LaTlInBiSe4 (P2/m)
functional: PET-OMat-S (machine-learned potential)
mean atomic volume: 31.6 Å³/atom